Computed values

compound, case, method, strain-induced change in total energy [meV/atom], average in-plane stress (tensile positive) [N/m]
WPCl, "isolated sheet, +4% in-plane biaxial strain", PET-OMAD-S (machine-learned potential), 32.83, 4.380